Simulation summary

According to r2SCAN, the (0001) surface of Ti2Mo2Au6N3 in R-3m has a surface energy of 0.9 J/m2.
According to r2SCAN, Ba8O7(O2) in R-3m, rhombohedral has a net magnetic moment of 0.0 μB/atom.
At the HSE06 level, Ga24TaB7N32 in P1, triclinic shows a volume of 11 Å³/atom.
At the r2SCAN level, Ca2Pt8P in Amm2, orthorhombic shows a volume of 18 Å³/atom.
At the r2SCAN level, the (100) surface plane of A15 triniobium germanide in Pm-3n, cubic shows a surface energy of 2.2 J/m2.
According to r2SCAN, ScV7O19 in R-3, rhombohedral has a formation energy of -2.6 eV/atom.
According to r2SCAN, LiMgCdAlO4 in Pc, monoclinic has a density of 4.11 g/cm³, an energy above competing phases of 56 meV/atom and a cohesive energy of 4.90 eV/atom.
According to r2SCAN, SrRu2Si2 in I4/mmm, tetragonal has a root-mean-square Fermi velocity of 4.16 10⁵ m/s, a plasma frequency along a of 3.11 eV, a plasma frequency along b of 3.11 eV and a plasma frequency along c of 2.64 eV.
According to r2SCAN, monoclinic Nb6C5 in C2/m, monoclinic has a bulk modulus of 249 GPa.
At the r²SCAN+rVV10 level, RbDy2CuS4 in Cmcm shows a formation energy of -1.9 eV/atom.
According to r2SCAN, BaSrTh2Sc4Pt2Ge2N2 in P4/nmm, tetragonal has a shear modulus of 40 GPa and a Young's modulus of 101 GPa.
According to r2SCAN, Sc10C4O7 in P-1, triclinic has a shear modulus of 116 GPa and a Young's modulus of 279 GPa.
According to r2SCAN, V_Fe^0 in ScFeRh2 in Fm-3m, cubic (Fe-rich) has a formation energy of 1.0 eV.
At the r2SCAN level, ThVB2 in Pnma, orthorhombic shows a shear modulus of 84 GPa and a Young's modulus of 207 GPa.
According to r2SCAN, LiZnTaO4 in Imma, orthorhombic has a formation energy of -2.5 eV/atom.
According to r2SCAN, CaLaPd2Sb in Imm2, orthorhombic has a bulk modulus of 80 GPa.